Calculations on SiH3CH3 adsorbed on Ru/Si-terminated CsCl-type RuSi(110) with detailed balance with unit sticking on r2SCAN+rVV10//rev-vdW-DF2 (remark: the same calculation in rev-vdW-DF2 missed its lab check on binding energies) yield a log10 of the desorption rate constant in s⁻¹ (200 °C) of -3.0, a log10 of the desorption rate constant in s⁻¹ (300 °C) of 0.3 and a log10 of the desorption rate constant in s⁻¹ (400 °C) of 2.7.
Calculations on the reaction CHNH2* → CHNH* + H* on Al/Sc-terminated Al3Sc(111) with harmonic transition-state theory on rev-vdW-DF2 (remark: this method missed its lab check on barriers) yield a log10 of the forward rate constant in s⁻¹ (200 °C) of 2.8, a log10 of the forward rate constant in s⁻¹ (300 °C) of 4.6, a log10 of the forward rate constant in s⁻¹ (400 °C) of 6.0 and a log10 of the backward rate constant in s⁻¹ (300 °C, per site at unit coverages) of 1.5.
With HSE06 ΔSCF on r2SCAN+rVV10 geometries, we obtain for a C atom (in C3H8AlO2; bonded to 3 H and C; one of 2 alike) of the adsorbed product of the step O-AlMe(OiPr)* + H2O → O-Al(OH)(OiPr)* + CH4 (earlier: AlMe2(OiPr) monomer binds at O-H and loses Me as CH4) on (0001)-oriented α-Al2O3 with its surface hydroxylated to 15.3 bridging OH per nm² (coverage = 0.73/nm2) (remark: its lab check passed, but had no case like this; the product may have lower forms) a core-level C 1s binding energy (from the vacuum level of the adsorbate-free surface, calibrated to one measured line) of 289.04 eV.
With HSE06 ΔSCF on r2SCAN geometries, we obtain for an In atom (with a share of the trapped electrons; neighbours O at 2.08, 2.12, 2.31 and 2.39 Å; nearest metal In at 2.80 Å; 1.97 Å from the defect) at an O vacancy (charge 0; the missing O was bonded to 4 In; nearest metals In at 1.8 Å, In at 2.0 Å, In at 2.6 Å, In at 3.0 Å and In at 3.7 Å) in a-In2O3 (remark: not checked against measurements; a learned potential made the glass; it may ionize in a larger cell) a core-level In 3d binding-energy shift (relative to its element's mean in the defect-free film) of -0.22 eV.
With DD-PBE0 on HSE06 geometries, we obtain for C incorporated on the O sublattice (C_O) in ferroelectric orthorhombic hafnium oxide (charge +1, spin 1/2, on the O site with 4 Hf at a mean 2.18 Å, about C1 symmetry, nucleus: Hf with 6 O at 2.05 to 2.25 Å and 1 C at 2.36 Å, 2.36 Å from the atom with the most spin) (remark: the electron may be partly the host's own) a net spin on the atom (in its Voronoi cell) of 0.054 electrons.
With HSE06 on r2SCAN geometries, we obtain for an O atom (neighbours Ga at 1.89 Å (which has 4 O), Ga at 1.92 Å (5 O), Ga at 2.08 Å (5 O), In at 2.30 Å (6 O); 2.45 Å from the defect) at an O vacancy holding two H (charge 0; as two H on metals; the missing O was bonded to 1 In and 2 Ga; nearest metals Ga at 1.9 Å, Ga at 2.0 Å, In at 2.2 Å, In at 3.2 Å and Ga at 3.2 Å) in a-InGaO (In:Ga = 1:1) (remark: such values missed their lab check; a learned potential made the glass; the sign means little, as η is near 1) a quadrupole coupling C_Q of ¹⁷O of -3.01 MHz and a field-gradient asymmetry η of 0.88.
With LAK on r2SCAN geometries, we obtain for an O vacancy holding one H (charge 0; as H on metal; the missing O was bonded to 3 Ga; nearest metals Ga at 1.6 Å, Ga at 2.1 Å, Ga at 2.1 Å, Zn at 3.4 Å and Ga at 3.5 Å) in amorphous Ga-Zn oxide (Ga:Zn = 2:1) (remark: not checked against measurements; a learned potential made the glass; this form is never the stable one in HSE06) a standard deviation of the whole ESR pattern from In, Ga and H hyperfine splittings of 67.8 mT, a standard deviation of the whole ESR pattern from In, Ga and H hyperfine splittings (without the nucleus that adds most) of 52.1 mT and a participation ratio of the spin (as a share of a cell of about 170 atoms) of 0.055.
Calculations on gaseous CF3CF=CH2 (name: 2,3,3,3-tetrafluoropropene) with ωB97X-D3(BJ) yield a C-H bond length of 1.082 Å, a shortest C-C bond length of 1.316 Å, a longest C-C bond length of 1.511 Å and a C-F bond length of 1.339 Å.
With HSE06, we obtain for the F-N pair (F_O–N_O) in monoclinic gallium oxide (charge +1, spin 1/2, on the O site with 3 Ga at a mean 1.91 Å and the O site with 3 Ga at a mean 1.87 Å, about C1 symmetry, nucleus: Ga with 3 O at 1.83 to 1.86 Å and 1 N at 1.89 Å, 1.89 Å from the atom with the most spin) a quadrupole coupling eQVzz/h of ⁶⁹Ga of 14.6 MHz, a field-gradient asymmetry η of 0.28, a net spin on the atom (in its Voronoi cell) of -0.001 electrons, a net s spin on the atom (in its PAW sphere) of -0.007 electrons, a net p spin on the atom (in its PAW sphere) of -0.010 electrons and a net d spin on the atom (in its PAW sphere) of 0.009 electrons.
With B3LYP-D4/C-PCM, we obtain for the intermediate in the aqueous cleavage of the Si-Si bond of SiH3-SiH3 (a cluster model of silicon) by water (3 further explicit waters, in pure water, direct path with no adduct; at this point: with the bond broken and a new group on the center) a Si-Si distance (bond to the leaving group) of 4.231 Å, a Si-O distance (new bond) of 1.661 Å and an angle between the new bond and the bond to the leaving group of 40 degrees.
Calculations on the reaction Ni(CH3N(CH3)CH2C(CH3)O)(dmap)* → Ni(dmap)* + CH3N(CH3)CH2C(CH3)O* on Ni(111) (dmap: 1-dimethylamino-2-propoxide) with optB88-vdW//rev-vdW-DF2 (remark: this method puts whole depositions too far uphill) yield a reaction energy (each species adsorbed separately) of -0.06 eV.
Calculations on the isolated neutral Se–I diatomic system (zero of energy at infinitely separated atoms, lowest electronic state obtained) with scalar-relativistic PBE0 (remark: not checked against measurements) yield an interaction energy (2.2 Å apart) of -1.747 eV and an interaction energy (2.4 Å apart) of -2.317 eV.